Simulation summary

monoclinic AgFeF5 (No. 15), temperature: 300 K; r2SCAN+U; heat-carrier mean free path (median): 2.4 nm; v_median of heat-carrying phonons: 2.1 km/s; median heat-carrier lifetime: 1.2 ps
cubic Ca6ZrS8 (No. 225), temperature: 300 K; r²SCAN; heat-carrier mean free path (median): 34 nm; v_median of heat-carrying phonons: 3.0 km/s; median heat-carrier lifetime: 11 ps
rhombohedral CdIn4As4S (No. 160), temperature: 300 K; r2SCAN+rVV10; heat-carrier mean free path (median): 250 nm; v_median of heat-carrying phonons: 2.0 km/s; median heat-carrier lifetime: 120 ps
orthorhombic HgCd2Se2S (No. 36), temperature: 300 K; r2SCAN+rVV10; heat-carrier mean free path (median): 20 nm; v_median of heat-carrying phonons: 1.3 km/s; median heat-carrier lifetime: 13 ps
Sn5Se7 (C2/m), at 300 K; r2SCAN+rVV10; heat-carrier mean free path (median): 6.3 nm; v_median of heat-carrying phonons: 1.3 km/s; median heat-carrier lifetime: 4.8 ps
tetragonal MgCdSn2P4 (No. 82), temperature: 600 K; r2SCAN+rVV10; heat-carrier mean free path (median): 140 nm; v_median of heat-carrying phonons: 2.3 km/s; median heat-carrier lifetime: 50 ps
tetragonal YSc(AsO4)2 (No. 119), temperature: 300 K; r²SCAN; heat-carrier mean free path (median): 27 nm; v_median of heat-carrying phonons: 3.5 km/s; median heat-carrier lifetime: 6.8 ps
3R-CuScO2, temperature: 600 K; r²SCAN; heat-carrier mean free path (median): 25 nm; v_median of heat-carrying phonons: 4.0 km/s; median heat-carrier lifetime: 7.4 ps